DFT results

We ran DFT-HSE06 on a Sn(Si) center in ilmenite-type magnesium metasilicate (substituted fraction x = 1/14) (remark: doubtful: the cell isn't fully relaxed) and found that its ΔE_sub is 4.56 eV.

We ran DFT-PBEsol on a Ta(Sc) center (site 2 of 2) in tetragonal Sc₃ZrPd₁₂ (P4/mmm) (substituted fraction x = 1/6) and found that its ΔE_sub is 0.86 eV.

We ran DFT-r2SCAN on an Al(Ga) center in trigonal BaCaZn₂Ga₂ (P-3m1) (substituted fraction x = 1/8) and found that its ΔE_sub is 0.48 eV.

We ran optB88-vdW on Ga substituting for In in Pd2InSb (P-6m2) (1 in 8) (remark: doubtful: it includes the strain energy of another functional's geometry) and found that its ΔE_sub is 0.03 eV.

When a Si(Ga) center (14-fold site) in cubic ScCoGa₃ (Pm-3m) (substituted fraction x = 1/18) is calculated with PET-OMat-S (machine-learned potential), the ΔE_sub is 0.03 eV.

When an Ir(Rh) center (site 1 of 2) in triclinic RhSi₃As₂ (P1) (substituted fraction x = 1/6) is calculated with DFT-HSE06 (remark: doubtful: it includes the strain energy of another functional's geometry), the ΔE_sub is 0.05 eV.

We ran AM05 on a Cl(Se) center in a sheet of PtSSe (substituted fraction x = 1/12) (remark: doubtful: it includes the strain energy of another functional's geometry) and found that its ΔE_sub is 0.71 eV.

We ran DFT-HSE06 on a S(N) center (site 3 of 6) in tetragonal ZrTiN₂ (P4mm) (substituted fraction x = 1/24) (remark: doubtful: it includes the strain energy of another functional's geometry) and found that its ΔE_sub is 3.37 eV.

We ran DFT-PBEsol on an Au(Ni) center (site 2 of 3) in tetragonal Ni₈In₂Bi (P4/mmm) (substituted fraction x = 1/32) and found that its ΔE_sub is 0.13 eV.

When vanadium incorporated on the Si sublattice in sinoite (disilicon dinitride oxide) (substituted fraction x = 1/16) is calculated with DFT-PBEsol, the ΔE_sub is 2.11 eV.

We ran DFT-PBEsol on Ga substituting for Si in CuInSiSe4 (I-4) (1 in 5) and found that its ΔE_sub is 0.30 eV.

When F substituting for Cl in RbRuCl6 (R-3m) (1 in 24) is calculated with DFT-HSE06, the ΔE_sub is -1.67 eV.

When a Bi(Ti) center in monoclinic MgTiTa₂O₈ (C2) (substituted fraction x = 1/4) is calculated with TM (remark: doubtful: it includes the strain energy of another functional's geometry), the ΔE_sub is 7.27 eV.

We ran DFT-HSE06 on an As(Si) center (site 4 of 4) in tetragonal NbW₃Si₈ (P4/mmm) (substituted fraction x = 1/32) (remark: doubtful: it includes the strain energy of another functional's geometry) and found that its ΔE_sub is 0.18 eV.

We ran DFT-r2SCAN on an Al(Ge) center in tetragonal TiRh₄Zn₂Ge (P4/mmm) (substituted fraction x = 1/4) and found that its ΔE_sub is -1.50 eV.

We ran r²SCAN+SOC on a Te(Se) center in tetragonal La₅CSe₄ (I4) (substituted fraction x = 1/12) (remark: doubtful: it includes the strain energy of another functional's geometry) and found that its ΔE_sub is 1.15 eV.